An O atom (bonded to 1 In, 1 Ga and 1 Zn; 3.47 Å from the defect) at an O vacancy holding one H (charge -1; as H on metal; the missing O was bonded to 2 Ga and 2 Zn; nearest metals Ga at 1.8 Å, Zn at 2.5 Å, Ga at 2.9 Å, In at 3.3 Å and Zn at 3.5 Å) in InGaZnO4 in a low-density amorphous state at 5.24 g/cm³ was studied in r²SCAN (remark: such values missed their lab check; a learned potential made the glass; it may ionize in a larger cell; metals trap two of the electrons, and in HSE06 such forms are almost never as stable as charge +1; includes a lasting rearrangement of the glass), where its quadrupole coupling C_Q of ¹⁷O equals 4.59 MHz and its field-gradient asymmetry η equals 0.65.